Ir3S8 (R-3)
functional: MS-B86bl
DOS within ~0.4 eV of EF: 0.232 states/eV per atom

In3Mg12Pt (P4/mmm), neutral V_In center (site 1 of 2), 32-atom cell, from the pure elements
functional: r2SCAN
defect formation enthalpy ΔHf: 1.54 eV

Sc2TiRh3 (P4/mmm)
functional: PBEsol
volume per atom: 15.6 Å3/atom

(010) Au3Mg8Sn2 surface (Cmmm), 20.5 Å film
functional: r2SCAN
calculated band gap: 0.00 eV

ordered W0.8Mo0.2C (P-6m2), Nb_W center (site 1 of 2), 1 in 16
functional: r2SCAN
substitutional energy: -0.03 eV

TiPd2Sn, (110) film, about 9 Å thick, with Ni for the outermost Pd
functional: PBEsol
DOS within ~0.2 eV of EF: 0.892 states/eV per atom

AlAs2Ga5Sb4 (Pmm2), neutral V_Ga center (site 3 of 5), 24-atom cell
functional: HSE06
calculated largest gap near EF: 0.514 eV
calculated energy gap between occupied and unoccupied states: 0.000 eV

Ba2AuN (R-3m), (11-20) surface, 10.0 Å film
functional: r2SCAN
conduction band minimum below the vacuum level: 1.97 eV